Simulation summary

[RPBE//rev-vdW-DF2] N2O adsorbed on the Ir(111) surface precovered with 9.7 × 10^14 O atoms/cm², in-plane cell area 1.03 nm² (remark: the same calculation in rev-vdW-DF2 missed its lab check on clean surfaces; the search may have missed a lower arrangement of the layer; it binds differently on the clean surface): change in adsorption energy relative to the clean surface (positive = weaker binding) = -0.14 eV
[optB88-vdW//rev-vdW-DF2] dmap adsorbed on Ni/Si-terminated NiSi(111) precovered with 13.0 Si per nm², 1.54 nm² cell, dmap: 1-dimethylamino-2-propoxide (remark: the same calculation in rev-vdW-DF2 missed its lab check on clean surfaces; the search may have missed a lower arrangement of the layer; the clean surface's cell may differ in width): change in adsorption energy relative to the clean surface (positive = weaker binding) = 0.43 eV